Crystal & Functional & Remark & Step-down hop rate per path at 25 °C [s⁻¹] & Step-down hop rate per path at 100 °C [s⁻¹] & Step-down hop rate per path at 250 °C [s⁻¹] & Step-down hop rate per path at 400 °C [s⁻¹] \\
\hline
single Mo adatom at a close-packed step of Cu(100) & transition-state theory on r²SCAN+rVV10 & this method missed its lab check on barriers; the adatom is metastable, as it's lower once it enters or rearranges the surface & 0.069 & 39 & 53000 & 2.9e+06 \\
a single Mo adatom at a close-packed step, with Ni in every second site of its edge, of Mo(110) & transition-state theory on PBEsol & the same calculation in r2SCAN+rVV10 missed its lab check on barriers; the adatom is metastable, as it's lower once it enters or rearranges the surface; the added element's arrangement is assumed; the prefactor is assumed, and may be tenfold off & 3.2e-09 & 4.9e-05 & 2.9 & 1300 \\
single adatom of Ru at a step of type A (square microfacet) on Ru(0001), its edge row having Mg in every third site & transition-state theory on r²SCAN+rVV10 with PBEsol's prefactor & this method missed its lab check on barriers; the adatom is metastable, as it's lower once it enters or rearranges the surface; the slab's magnetism may be an artefact; the added element's arrangement is assumed & 0.035 & 24 & 40000 & 2.4e+06 \\
a single Rh adatom at an A step (with a square microfacet) of Ir(111) & transition-state theory on RPBE with r²SCAN+rVV10's prefactor & the same calculation in r2SCAN+rVV10 missed its lab check on barriers & 5300 & 290000 & 2.8e+07 & 3.5e+08 \\